Computed values

With PBE+D3(BJ), we obtain for monoclinic PtZrP2I2 (Pm) an I-site bond distance averaged over the first neighbor shell of 3.045 angstrom.
With rev-vdW-DF2, we obtain for monoclinic FeCrI4 (Cm) an I-site bond distance averaged over the first neighbor shell of 2.796 angstrom.
With DFT-PBE, we obtain for monoclinic Ag2CuTeS3I (Cm) an I-site bond distance averaged over the first neighbor shell of 2.736 angstrom.